We ran r²SCAN on tetragonal Ru2PtNiAl4 (P4mm, tetragonal) and found that its density is 8.887 g/cm³, its mean distance to the nearest neighbour is 2.533 Å, its lattice constant a is 3.017 Å, its lattice constant c is 11.57 Å and its mean distance from the Pt site to its 14 nearest neighbours is 2.787 Å.
We ran HSE on hexagonal HfZr5O6 (P-62m, hexagonal) and found that its volume is 12.7 Å³/atom.
When Fr3CuAg2Bi2 (C2/m) is calculated with DSH, the calculated smallest direct gap is 1.900 eV.
When orthorhombic Sc2Te2Se (Immm, orthorhombic) is calculated with LAK (remark: doubtful: so small a gap may close between the k-points), the calculated band gap is 0.09 eV.
We ran HSE on tetragonal Hf2TaNbCr8 (P-4m2, tetragonal) and found that its calculated band gap is 0.00 eV.
We ran r²SCAN on orthorhombic Au7Cu2In2 (Immm, orthorhombic) and found that its volume is 17.9 Å³/atom.
When rhombohedral RbPrSe2 (R-3m, rhombohedral) (at 2 GPa) is calculated with GGA-PBEsol (remark: doubtful), the density of states within about 0.2 eV of the Fermi level is 2.108 states/eV per atom.
When tetragonal TiNiC2 (P4/nmm, tetragonal) is calculated with HSE, the density of states within about 0.2 eV of the Fermi level is 0.249 states/eV per atom.